Simulation summary

Formula & Symmetry & System & Theory & Result \\
\hline
TiTe3Se & Ama2 & on the lattice of HfTe3Se & SevenNet-l3i5 (machine-learned potential) & Hill-averaged shear modulus G$_{H}$ 7.32 GPa; Hill-averaged Young's modulus 18.23 GPa; VRH Poisson's ratio 0.246; longitudinal sound velocity v$_{l}$ (polycrystalline) 2.000 km/s; isotropic aggregate V$_{S}$ 1.161 km/s; Debye temperature from elastic constants 121.9 K \\
AgRu & R$\bar{3}$m, No. 166 & - & MS2 & density of states N(E) averaged over approximately E$_{F}$ ± 0.2 eV 1.274 states/eV per atom; average electron speed at the Fermi level 3.771 10⁵ m/s; total-energy difference E − E_P4/mmm -87.32 meV/atom \\